Simulation summary

crystal; case; method; result
the transition state of the gas-phase protolysis TiI4 + (CH3)3CNH2 → Ti((CH3)3CNH)I3 + HI; singlet path; ωB97X-D3(BJ); "length of the forming H–I bond 1.83 Å; Mayer bond index for the forming H-I bond 0.72"
first-order saddle point along the gas-phase silylation pathway from TiI₄ + SiHCl₃ to Ti(SiCl₃)I₃ + HI; reaction path with spin multiplicity 1; ωB97X-D3(BJ); "length of the forming H–I bond 1.66 Å; Mayer bond index for the forming H-I bond 0.73"
bimolecular gas-phase abstraction step H + SiH₂I₂ → SiH₂I + HI; -; ωB97X-D3(BJ); "new H–I bond length in the second product 1.61 Å; Mayer bond order of the second product's new hydrogen–iodine bond 0.99"
the reactant complex of the gas-phase protolysis TiI4 + N2H4 → Ti(NH2NH)I3 + HI; singlet; ωB97X-D3(BJ); "H–I distance (bond formed in the reaction) 2.88 Å; Mayer bond order (MBO) of the H–I bond created during the reaction 0.03"